When IrCo4Fe3 (P4/mmm, no. 123) is calculated with DFT-r2SCAN, the average Bader charge of Fe is 0.36 e, the average Bader charge of Co is -0.02 e and the average Bader charge of Ir is -0.98 e.

When K2H2Po (C2/c, no. 15) is calculated with r2SCAN+rVV10, the average Bader charge of K is 0.77 e, the average Bader charge of H is -0.04 e and the average Bader charge of Po is -1.47 e.

When YCeC2Br2 (Cm, no. 8) is calculated with r2SCAN+rVV10, the average Bader charge of Ce is 1.74 e, the average Bader charge of Y is 1.93 e, the average Bader charge of C is -1.12 e and the average Bader charge of Br is -0.72 e.

We ran DFT-r2SCAN on GaInK2F6 (R-3, no. 148) and found that its average Bader charge of K is 0.90 e, its average Bader charge of In is 0.96 e, its average Bader charge of Ga is 2.18 e and its average Bader charge of F is -0.82 e.

We ran r2SCAN+rVV10 on C2H10Cl2N2 (P21/c, no. 14) and found that its average Bader charge of C is 0.28 e, its average Bader charge of H is 0.33 e, its average Bader charge of N is -1.16 e and its average Bader charge of Cl is -0.76 e.

When RuCrCoO6 (P42nm, no. 102) is calculated with r2SCAN+U, the average Bader charge of Co is 1.59 e, the average Bader charge of Cr is 2.05 e, the average Bader charge of Ru is 2.11 e and the average Bader charge of O is -0.96 e.

When GdLi3Sb2 (P-3m1, no. 164) is calculated with DFT-r2SCAN, the average Bader charge of Li is 0.86 e, the average Bader charge of Gd is 1.63 e and the average Bader charge of Sb is -2.11 e.

We ran DFT-r2SCAN on dimolybdenum carbide (Mo2C) (P-31m, no. 162) and found that its average Bader charge of Mo is 0.79 e and its average Bader charge of C is -1.59 e.

We ran DFT-r2SCAN on Mg5Ni6Ge (Immm) and found that its average Bader charge of Mg is 1.56 e, its average Bader charge of Ni is -1.27 e and its average Bader charge of Ge is -0.22 e.

When Ga3Ag8Ca3 (Immm, no. 71) is calculated with DFT-r2SCAN, the average Bader charge of Ca is 1.43 e, the average Bader charge of Ag is -0.52 e and the average Bader charge of Ga is -0.04 e.

We ran DFT-r2SCAN on Zr2ZnCaN4 (Cmcm, no. 63) and found that its average Bader charge of Ca is 1.52 e, its average Bader charge of Zn is 0.93 e, its average Bader charge of Zr is 2.33 e and its average Bader charge of N is -1.78 e.

We ran r2SCAN+rVV10 on PdLa2As (Cmcm, no. 63) and found that its average Bader charge of La is 1.51 e, its average Bader charge of Pd is -1.31 e and its average Bader charge of As is -1.72 e.

We ran DFT-r2SCAN on CoPd5Te (P4/mmm) and found that its average Bader charge of Co is 0.63 e, its average Bader charge of Pd is -0.19 e and its average Bader charge of Te is 0.30 e.

We ran DFT-r2SCAN on ZnPt3Rh4 (C2/m, no. 12) and found that its average Bader charge of Rh is 0.06 e, its average Bader charge of Pt is -0.28 e and its average Bader charge of Zn is 0.62 e.

We ran DFT-r2SCAN on HgZr4P6O24 (R-3, no. 148) and found that its average Bader charge of Hg is 1.26 e, its average Bader charge of Zr is 2.82 e, its average Bader charge of P is 3.91 e and its average Bader charge of O is -1.50 e.

When Ta2TiZnBa4O12 (I41/amd, no. 141) is calculated with DFT-r2SCAN, the average Bader charge of Ba is 1.59 e, the average Bader charge of Zn is 1.38 e, the average Bader charge of Ti is 2.35 e, the average Bader charge of Ta is 2.94 e and the average Bader charge of O is -1.33 e.

We ran DFT-r2SCAN on Zn3PtPd (Cmcm, no. 63) and found that its average Bader charge of Pd is -0.44 e, its average Bader charge of Pt is -0.93 e and its average Bader charge of Zn is 0.46 e.

We ran DFT-r2SCAN on Y8P3NS4 (R-3m, no. 166) and found that its average Bader charge of Y is 1.81 e, its average Bader charge of P is -2.03 e, its average Bader charge of N is -2.05 e and its average Bader charge of S is -1.58 e.

We ran DFT-r2SCAN on Zr4AuC2 (Cmcm) and found that its average Bader charge of Zr is 1.63 e, its average Bader charge of Au is -2.13 e and its average Bader charge of C is -2.19 e.

We ran DFT-r2SCAN on Nd5As4O12Cl3 (P2/c, no. 13) and found that its average Bader charge of Nd is 2.26 e, its average Bader charge of As is 1.76 e, its average Bader charge of O is -1.33 e and its average Bader charge of Cl is -0.78 e.

When GaCu2SeS2 (Cc, no. 9) is calculated with DFT-r2SCAN, the average Bader charge of Cu is 0.58 e, the average Bader charge of Ga is 1.17 e, the average Bader charge of Se is -0.71 e and the average Bader charge of S is -0.82 e.

When SnRhBa (P213, no. 198) is calculated with DFT-r2SCAN, the average Bader charge of Ba is 1.26 e, the average Bader charge of Rh is -1.14 e and the average Bader charge of Sn is -0.12 e.

We ran DFT-r2SCAN on TaMnAgS4 (Imma, no. 74) and found that its average Bader charge of Ag is 0.50 e, its average Bader charge of Mn is 1.31 e, its average Bader charge of Ta is 2.18 e and its average Bader charge of S is -1.00 e.

When Cu3Pd (I4/mmm, no. 139) is calculated with DFT-r2SCAN, the average Bader charge of Pd is -0.40 e and the average Bader charge of Cu is 0.13 e.

We ran DFT-r2SCAN on BiCs3O4 (P-1, no. 2) and found that its average Bader charge of Cs is 0.84 e, its average Bader charge of Bi is 2.35 e and its average Bader charge of O is -1.22 e.

We ran DFT-r2SCAN on Ag6AuIn (P4/mmm) and found that its average Bader charge of Ag is -0.01 e, its average Bader charge of Au is -0.38 e and its average Bader charge of In is 0.46 e.

We ran DFT-r2SCAN on RuNiBaP2 (I-4m2, no. 119) and found that its average Bader charge of Ba is 1.30 e, its average Bader charge of Ni is 0.15 e, its average Bader charge of Ru is -0.07 e and its average Bader charge of P is -0.69 e.

When NaK5I6 (C2/m, no. 12) is calculated with r2SCAN+rVV10, the average Bader charge of K is 0.82 e, the average Bader charge of Na is 0.88 e and the average Bader charge of I is -0.83 e.

We ran DFT-r2SCAN on Au2Rh3Ca8 (Cmmm, no. 65) and found that its average Bader charge of Ca is 1.26 e, its average Bader charge of Rh is -2.05 e and its average Bader charge of Au is -1.96 e.

When PdNiNb6 (I4/mmm, no. 139) is calculated with DFT-r2SCAN, the average Bader charge of Nb is 0.36 e, the average Bader charge of Ni is -0.89 e and the average Bader charge of Pd is -1.27 e.

We ran DFT-r2SCAN on Sc2Pd2Ga (Immm) and found that its average Bader charge of Sc is 1.58 e, its average Bader charge of Pd is -1.41 e and its average Bader charge of Ga is -0.34 e.

When Pt2LaBaSb2 (P-3m1, no. 164) is calculated with r2SCAN+rVV10, the average Bader charge of Ba is 1.33 e, the average Bader charge of La is 1.71 e, the average Bader charge of Pt is -1.19 e and the average Bader charge of Sb is -0.33 e.